{"compound": "platinum zinc silicide Pt7ZnSi2", "space_group": "I4/mmm, No. 139", "system": "neutral Zn_Pt center (12-fold site), periodic cell with 30 atoms", "method": "r²SCAN", "average outward relaxation of the first-neighbor shell around the defect [Å]": -0.026, "largest host-atom relaxation distance [Å]": 0.074}
{"compound": "ytterbium bromide YbBr2", "space_group": "Pnnm, No. 58", "system": "(001) facet, film thickness 10.6 Å", "method": "GGA-PBEsol", "remark": "4f levels left out", "valence band maximum below the vacuum level [eV]": 6.45}
{"compound": "HfMnPd6 intermetallic", "space_group": "P4/mmm, No. 123", "system": "Pt_Pd center (next to 4 Hf and 8 Pd), sublattice concentration 1/24", "method": "r²SCAN", "D(E) averaged from about 0.4 eV below to about 0.4 eV above E_F [states/eV per atom]": 0.645, "spin polarization near E_F [%]": 0.48, "cell spin magnetic moment [Bohr magnetons]": 18.39, "largest single-site spin moment (m_max) [Bohr magnetons]": 4.335}
{"compound": "InAl3P2As2", "space_group": "Pm", "system": "neutral Al vacancy (site 2 of 3), 32-atom cell", "method": "GGA-PBEsol", "theoretical largest spacing between adjacent energy levels near the Fermi level [eV]": 0.589, "theoretical ε(lowest unoccupied) − ε(highest occupied) [eV]": 0.000}